HSE06 gives RhPdNi2Ge2 (P4mm, #99) a density of states within about 0.4 eV of the Fermi energy of 0.287 states/eV per atom.
PBEsol predicts that the neutral Cu_Si defect in Sc3Cu4Si2 (P-62m, #189) (27-atom supercell) has a density of states within about 0.4 eV of the Fermi energy of 0.605 states/eV per atom.
HISS gives P substituting for Ge (site 7 of 7) in Ge7Si5C2 (R3m) (4.76% P) a density of states within about 0.4 eV of the Fermi energy of 0.077 states/eV per atom.
HSE06 predicts that Si substituting for Al in TaCo2Al (Fm-3m) (1 in 8) has a density of states within about 0.4 eV of the Fermi energy of 0.138 states/eV per atom, a DOS spin polarization near EF of 75.15 %, a M_tot per cell of 17 μB and a largest atomic spin magnetic moment of 1.413 μB.
OFR2 gives La5CoAu2 (Pbam, #55) a density of states within about 0.4 eV of the Fermi energy of 1.068 states/eV per atom.
r²SCAN gives La3RhZn3SnGe (P-6, #174) a density of states within about 0.4 eV of the Fermi energy of 0.401 states/eV per atom and an excess enthalpy over a mechanical mixture of P-62m La3RhZn3Sn2 and P-62m La3RhZn3Ge2 of 8.353 meV atom⁻¹.
HSE06 gives the neutral He_i defect in Ca5Ga2Al (Fmmm, #69) (32-atom supercell) a density of states within about 0.4 eV of the Fermi energy of 0.523 states/eV per atom.
MVS gives the neutral Si_Mg defect in MgLaAgSi2 (I-4m2, #119) (25-atom supercell) a density of states within about 0.4 eV of the Fermi energy of 0.374 states/eV per atom.
AM05 gives a neutral Mo-on-Nb antisite in Ti2NbMo5 (I4/mmm) (32-atom cell) a density of states within about 0.4 eV of the Fermi energy of 0.982 states/eV per atom.
GFN1-xTB (tight binding) gives Ag substituting for Ti in Ti3Se4 (P63/m) (1 in 12) a density of states within about 0.4 eV of the Fermi energy of 2.647 states/eV per atom.
N12 predicts that the neutral Y_Sc defect in YScCu (I4mm, #107) (27-atom supercell) has a density of states within about 0.4 eV of the Fermi energy of 1.198 states/eV per atom.
r2SCAN+SOC predicts that a neutral Ta vacancy (site 2 of 2) in HfTaNbN3 (P3m1) (48-atom cell) has a density of states within about 0.4 eV of the Fermi energy of 0.273 states/eV per atom.